formula & functional & remark & log10(k$_{1}$/s⁻¹), forward step, T = 200 °C & log10(k$_{1}$/s⁻¹), forward step, T = 300 °C & log10(k$_{1}$/s⁻¹), forward step, T = 400 °C \\
\hline
elementary step O$_{3}$* + * → O$_{2}$* + O* on Ni(111) & harmonic transition-state theory on rev-vdW-DF2 & this method missed its lab check on barriers; a stray imaginary mode, so a lower structure may lie near; it probably has a faster way to split; no saddle, as the path falls straight to the products; further bonds break past the saddle & 12.2 & 12.2 & 12.2 \\